Simulation summary

Q: What does B2GP-PLYP-D3(BJ)//ωB97X-D3(BJ) give for dissociative electron capture by AsH(SiH₃) in the gas phase giving AsH + SiH₃⁻ (remark: not checked against measurements)?
A: The reaction threshold energy from thermochemistry at 0 K is 1.32 eV.

Task: estimate the r2SCAN on HSE06 geometries result for a vacancy of Ge next to interstitial H in rutile GeO2 in P42/mnm (charge -2, spin 1/2, about Cs symmetry, nucleus: Ge with 6 O at 1.78 to 1.95 Å, 3.37 Å from the atom with the most spin, mean of 2 alike) (remark: the isotropic part lacks core polarization).
Answer: ⁷³Ge isotropic HF parameter a 1.72 MHz and uniaxial part (A∥ − A_iso)/2 of the Ge-73 hyperfine tensor -0.07 MHz

Task: estimate the HSE06-D3(BJ)//r2SCAN+rVV10 result for the reaction O-H* + MoO2Cl2 → O-MoO2Cl* + HCl at a full inhibitor layer of (diethylamino)trimethylsilane (bound by SiMe3(NEt2) + H* → SiC3H9* + C4H11N; 2.7 per nm²), less one molecule per cell, on amorphous Al2O3 with 7.2 OH per nm² (1.11 nm² cell) (remark: not checked against measurements; one patch of a glass that a learned potential made; the slab has a lower form).
Answer: transition-state level, with the zero of energy at the separated reactants -0.17 eV, activation barrier from the adsorbed state 1.09 eV, ΔE_rxn (separated reactants → adsorbed products) -0.85 eV and E(separated products) − E(separated reactants) -0.44 eV

Task: estimate the RPBE on r2SCAN geometries result for amorphous Ir₄₅Ta₅₅ with one Ta atom replaced by Ir (site-averaged) (remark: not checked against measurements; a learned potential made the glass; only 2 sites gave a value).
Answer: formation energy of the substitutional atom, bulk Ir and Ta references -0.56 eV

Task: estimate the r²SCAN result for Sr on Si's site in 3C-SiC in F-43m (remark: the spin is unsure).
Answer: no. of unpaired e⁻ (charge +1) 3, no. of unpaired e⁻ (charge 0) 2, no. of unpaired e⁻ (charge -1) 1, local magnetic moment on the Sr atom in charge state +1, within its PAW sphere 0.41 μ_B, local magnetic moment on the Sr atom in charge state 0, within its PAW sphere 0.27 μ_B and local magnetic moment on the Sr atom in charge state -1, within its PAW sphere 0.14 μ_B

Task: estimate the r²SCAN result for one excess H2O in molecular or dissociated (2 OH) form in a-InGaZnO (In/Ga/Zn = 1/4/1) (at a site beside a void where it rests at charge 0 as two hydroxyls, with O bonded to In at 2.10 Å, In at 2.20 Å, and O bonded to Zn at 1.97 Å, In at 2.16 Å, Fermi level at the conduction band minimum, against water vapour) (remark: a learned potential made the glass; not checked against measurements, and a related check on crystals missed; without dispersion; one site in one model).
Answer: ΔEf (charge 0) -1.18 eV

Q: What does rev-vdW-DF2//r2SCAN+rVV10 give for the reaction Cl* + H* → HCl(g) (recombinative desorption) at neighbouring atoms of two dimers in one row (Ge-Cl and Ge-H) on otherwise clean Ge(001)-2×1 in which one C atom replaces the first atom's dimer partner (2.56 nm² supercell) (remark: not checked against measurements)?
A: The desorption energy of the gaseous product is 0.09 eV.

Task: estimate the harmonic transition-state theory on RPBE//rev-vdW-DF2 result for the loss of one H atom from adsorbed BH₃ to the Mo(110) surface, leaving BH₂* and H*, at a (CH₃)₃CN precoverage of 1.7 per nm² (supercell area of 1.75 nm²).
Answer: log₁₀ of the forward rate constant kf (s⁻¹) at 200 °C 10.8, log₁₀ of the forward rate constant kf (s⁻¹) at 300 °C 11.3, log₁₀ of the forward rate constant kf (s⁻¹) at 400 °C 11.7 and common logarithm of the rate constant of the back reaction in s⁻¹ per site, at 300 °C and unit coverages 7.6

Q: What does ωB97X-D3(BJ) give for gaseous TeOF2⁻ (doublet, anion of: difluorooxotellurium)?
A: The Te–O distance is 1.799 angstrom, the r(Te-F) (center to ligand) is 2.062 angstrom, the θ_F-Te-F is 171 degrees, the smallest F–Te–O bond angle is 94 degrees and the largest ∠F–Te–O is 95 degrees.

Q: What does LAK give for LiAu3 in Pm-3m (r2SCAN structure)?
A: The Fermi velocity averaged over the Fermi surface is 11.3 ×10⁵ m/s.

Task: estimate the RPBE result for an isolated Ti adatom on Co(0001).
Answer: adatom–Co bond length (shortest) at the lowest-barrier diffusion transition state 2.23 angstrom, Δz from the clean surface's topmost atom, at the saddle point of the hop with the lowest activation energy 1.76 angstrom, Bader charge at the saddle point of the lowest-barrier hop 0.93 e and magnitude of the Hirshfeld atomic spin population N↑ − N↓ of the adatom at the easiest hop's saddle point 1.23 μ_B

Task: estimate the HSE06-D3(BJ)//r2SCAN+rVV10 result for the etch step *Al + *NH2 + HF(g) + H2O(g) → *Al-F + H2O(g) + NH3(g) (HF turning NH2 into NH3, with H2O as the proton's relay) on AlN(0001), with NH2 on three in four of the top Al atoms and NH3 on the rest (1.00 nm² cell) (remark: not checked against measurements; the polar slab has an unscreened field).
Answer: activation barrier (from an intermediate) 1.61 eV, transition-state energy minus the sum of the isolated reactant energies 0.39 eV and reverse activation energy from an intermediate 0.45 eV

Q: What does optB88-vdW//rev-vdW-DF2 give for the (111) surface of orthorhombic dinickel silicide in Pnma, orthorhombic (outer planes as cut: Ni/Si/Si/Ni2 at depths of 0.0/0.6/0.8/1.0 Å, axes: 5.0 × 3.7 × 7.0 Å) (remark: not checked against measurements)?
A: The E_surf (at mid-range chemical potentials) is 1.96 J/m2.

Q: What does r2SCAN+rVV10 give for an Nb(110) substrate with a pseudomorphic Ag coating (3 ML)?
A: The work function is 4.38 eV, the min. distance, first deposited layer to substrate niobium atoms is 2.88 angstrom, the Bader charge per atom in the first layer is -0.28 e, the surface-layer spin moment per atom, magnitude, from Hirshfeld analysis is 0.00 μ_B and the d-band centre of the outermost atomic layer, referenced to the Fermi energy is -4.32 eV.

Task: estimate the B2GP-PLYP-D3(BJ)//ωB97X-D3(BJ) result for the gas-phase dissociation GaMe(NEt2) → Ga(NEt2) + CH3 (remark: not checked against measurements).
Answer: ΔE_diss(0 K) 1.05 eV

Task: estimate the r2SCAN on r2SCAN+rVV10 geometries result for a surface O atom (bonded to Ga, and to C of the adsorbate; 0.4 Å above the adsorbate-free surface's top heavy atom) beside intact adsorbed W(CO)6 on bare a-InGaZnO₄ surface (areal coverage of 0.86 per square nanometer) (remark: one small patch, and a learned potential made the glass; a bond of the surface opens).
Answer: initial-state Bader charge of O (no core hole) -1.23 e and O Bader charge (core-hole state, incl. hole charge) -0.72 e